Calculated properties

Tl2MnSiS4 [I-42m], on the lattice of Tl2MnSiSe4 / PBEsol / total magnetic moment per atom 0.00 μ_B/atom
Pd6NiAu [P4/mmm, no. 123], AFM stacking of FM (100) layers / r²SCAN / density of states N(E) averaged over approximately E_F ± 0.4 eV 1.272 states/eV per atom / maximum site-projected spin moment 1.101 μB / E − E(FM start) 93.02 meV per Ni atom
Co2PdPtNi5 [P-1], P-1 order with 100% unlike pairs / HSEsol (remark: doubtful: the cells may be in different spin or electronic states, so their differences needn't come from the stated change) / density of states N(E) averaged over approximately E_F ± 0.4 eV 0.306 states/eV per atom / spin polarization P close to the Fermi level -35.62 % / maximum site-projected spin moment 2.232 μB
Li2SnTe3 [Imm2, no. 44] / LDA / hole eff. mass (directional harmonic avg.) 0.829 m₀
4H-SiC [P6_3mc, no. 186], +1.5% shear deformation between [1-100] and [11-20] / BLYP / hole eff. mass (directional harmonic avg.) 0.744 m₀; vs lab value: unstrained SiC (4H, P63mc): hole mass 1 m_e (300 K)
FeIn2 [Fddd], on the lattice of OsIn2 / PBEsol / total magnetic moment per atom 0.60 μ_B/atom
SrPbZn2Cl8 [I-4, no. 82], constrained to the SrCaZn2Cl8 lattice / r²SCAN / 50th-percentile optical transition energy 9.217 eV
Pb5Se4Te [P-6m2, no. 187] / GFN1-xTB (tight binding) (remark: without LO-TO splitting) / top zone-centre optical mode 188 cm⁻¹
KAuSe2 [P4/mbm] / GW (G₀W₀@r2SCAN) / computed electronic band gap 1.98 eV
SrIn2SnO6 [R-3, no. 148] / HLE17 (remark: doubtful) / hole eff. mass (directional harmonic avg.) 2.819 m₀
BaAgAl2 [R-3m] / PET-OMat-S (machine-learned potential) / minimum optical phonon frequency ω_min at the Γ point (imaginary modes negative) 64.58 cm⁻¹
C4H15B11Br6Ge [P-1] / PBEsol+D3 / electron effective mass m* 1.18 m₀